crystal & symmetry & system & theory & remark & result \\
\hline
bare GaN(10-10) & - & ordered monolayer of the carboxylic acid C13H23F3O2 (R-COOH → RCOO* + H*, R = 12,12,12-trifluorododecyl, H* on a surface anion) & r2SCAN+rVV10 on rev-vdW-DF2 geometries & this kind of calculation missed its lab check & surface density that minimises the energy per adsorbed molecule (2.43, 3.04 and 4.06 compared) 3.04 molecules/nm² \\
beta-silicon nitride & P6$_3$/m & Li at the Si position (Li$_{Si}$), net charge -3 e & r2SCAN + T-matrix & not checked against measurements; the defect's scattering is probably a little low; a charged defect's resonance can depend on the cell's size; this method makes the pure crystal's conductivity far too high & lowest resonance frequency of phonon scattering from scattering phase shifts, sharp and broad resonances alike 6.9 THz \\
protolytic elimination of CH$_4$ from Si(CH$_3$)$_4$ + PH$_3$ to form CH$_3$Si(CH$_3$)$_2$PH$_2$ in the gas phase & - & - & ωB97X-D3(BJ) & - & entropy of reaction at 298 K and 1 bar 12.3 J/(mol K); ΔZPE of reaction 5.4 kJ mol⁻¹ \\
amorphous phase of In-Ga-Zn-O with 1:1:4 cation stoichiometry & - & O atom (bonded to 1 Ga and 3 Zn; 2.74 Å from the defect) at interstitial H (charge -1; as H on metal; nearest metals Zn at 1.6 Å, Zn at 1.8 Å, Zn at 2.7 Å, Zn at 3.0 Å and Ga at 3.1 Å) & HSE06 on r2SCAN geometries & such values missed their lab check; a learned potential made the glass; usually not the lowest form at this charge & ¹⁷O QCC (C_Q) -2.91 MHz \\
the reaction Ni(tmeda)Cl* + AlH(CH3)2Cl* → Ni(tmeda)(CH3)Cl* + AlH(CH3)Cl* on Al-terminated Ni2Al3(10-11) & - & tmeda: tetramethylethylenediamine & harmonic transition-state theory on rev-vdW-DF2 & this method missed its lab check on barriers; the barrier may be far too high, as the path may not begin at the reactant's lowest pose & log10 of the forward reaction rate per site in s⁻¹ at unit coverages and 200 °C -6.5; log10 of the forward reaction rate per site in s⁻¹ at unit coverages and 300 °C -3.1; log10 of the forward reaction rate per site in s⁻¹ at unit coverages and 400 °C -0.7 \\
aqueous cleavage of the Si-O bond of Si(CH3)2-O in the ring Si(CH3)2O(SiH2O) (a cluster model of a low-k organosilicate) by acid hydrolysis with H3O⁺ & - & 3 additional explicit water molecules, 1 M etchant, associative mechanism & PBE0-D3(BJ)/SMD//B3LYP-D4 & this method missed its lab check; the change with temperature is unreliable; probably too high, as the hydronium must stay beside the bond & log10 k (Eyring, per bond, k in s⁻¹, 80 °C, 1 M etchant) 4.1; log10 k (Eyring, per bond, k in s⁻¹, 160 °C, 1 M etchant) 4.1 \\
amorphous In-Ga oxide (In:Ga = 1:2) & - & In atom (with a share of the trapped electrons; neighbours O at 2.13, 2.14, 2.22 and 2.25 Å; H at 2.33 Å; nearest metal Ga at 2.62 Å; 1.63 Å from the defect) at an O vacancy holding one H (charge -1; as H on metal; the missing O was bonded to 2 In and 1 Ga; nearest metals In at 1.6 Å, Ga at 1.8 Å, In at 2.5 Å, Ga at 3.1 Å and Ga at 3.3 Å) & r²SCAN & a learned potential made the glass; metals trap two of the electrons, and in HSE06 such forms are almost never as stable as charge +1 & change in s-orbital occupation in the atomic sphere relative to the same atom in the defect-free structure 0.09 \\
amorphous Ga-Zn-O with Ga:Zn = 5:1 & - & O atom (bonded to 3 Ga; 2.93 Å from the defect) at an O vacancy holding one H (charge +1; as H on metal; the missing O was bonded to 3 Ga; nearest metals Ga at 1.7 Å, Ga at 2.3 Å, Ga at 2.5 Å, Ga at 2.9 Å and Ga at 3.3 Å) & LAK on r2SCAN geometries & such values missed their lab check; a learned potential made the glass & ¹⁷O QCC (C_Q) 4.60 MHz \\
shorted FeCAP made of (001)-oriented Pca21 HfO$_2$ and (111)-oriented, titanium-terminated TiN electrodes & - & 8 cation planes thick, rock-salt TiN strained to fit the film, abrupt single-domain model, polarization counted from cubic fluorite, with 1/2 O added for each outermost cation at its top interface, polarized toward the top interface, planes counted from the interface that the polarization points away from & r2SCAN+rVV10 & not checked against measurements & out-of-plane polar off-centering of cations relative to anions in cation plane 2 0.26 angstrom; out-of-plane polar off-centering of cations relative to anions in cation plane 3 0.27 angstrom; out-of-plane polar off-centering of cations relative to anions in cation plane 4 0.28 angstrom; out-of-plane polar off-centering of cations relative to anions in cation plane 5 0.28 angstrom; out-of-plane polar off-centering of cations relative to anions in cation plane 6 0.28 angstrom; out-of-plane polar off-centering of cations relative to anions in cation plane 7 0.27 angstrom \\
Si$_3$N$_4$ on the polar planes of Al$_{0.25}$Ga$_{0.75}$N & - & N atom (bonded to 1 N at 1.65 Å, 2 Si at 1.75 to 1.86 Å and 1 Ga at 2.10 Å; 3.4 Å from the defect's centre; 1.3 Å into the amorphous Si3N4 from the interface at the metal face (0001) of Al0.25Ga0.75N) at an N dangling bond (backed by two Si and one Al) with Se in place of the N (charge +2; 1.4 Å into the amorphous Si3N4 from the interface at the metal face (0001) of Al0.25Ga0.75N) in a stack & PBEsol ΔSCF on HSE06 geometries & atoms' shifts narrowly missed their lab check; one small model of the interface; includes a wider rearrangement of the stack; its carriers may lie in a trap of the stack's own; a bond of the stack has broken; a final state kept from drawing electrons into an empty level; includes this model's interface dipole & ΔE$_B$(N 1s) with respect to the mean E$_B$ inside the Al$_{0.25}$Ga$_{0.75}$N without the defect 2.42 eV; initial-state N 1s CLS vs. the mean line of the defect-free Al$_{0.25}$Ga$_{0.75}$N interior 2.39 eV; screening contribution to the N 1s core-level shift, referenced to the average inside the Al$_{0.25}$Ga$_{0.75}$N without the defect 0.03 eV \\
Ru at the Σ13 (510)[001] symmetric tilt grain boundary in fcc Cu & - & 1.02 solute atoms per nm² & RPBE & the same calculation in r2SCAN missed its lab check & most negative segregation energy among the sites, from the most stable site in bulk Cu (negative = attractive) -0.01 eV \\
clean (100)-oriented TiN surface & - & Zr atom (in C9H24N3Zr; bonded to 3 N, and to N of the surface) of the adsorbed product of the step Zr(NEtMe)4 → Zr(NEtMe)3* + NEtMe*, coverage = 0.86/nm2 & r2SCAN on r2SCAN+rVV10 geometries & the product may have lower forms & Bader atomic charge q(Zr) in the electronic ground state 2.10 e; Bader charge on core-ionised Zr, counting the hole's positive charge 1.75 e; change in adsorbate Bader electron population from the ground state to the core-hole state (overestimates electron transfer) 1.18 \\